Calculated properties

| crystal | system | method | remark | effective correlation energy U [eV] |
|---|---|---|---|---|
| self-trapped holes (a peroxide at charge +2) in amorphous In-Ga-Zn oxide (In:Ga:Zn = 2:3:1) | on atoms within a few Å of an O site at the top of the valence band, originally bonded to Ga at 1.90 Å, Zn at 1.96 Å, In at 2.09 Å | DD-PBE0 | a learned potential made the glass; not checked against measurements, and a related check on crystals missed; a single hole may be bound too weakly; one site in one model | -0.99 |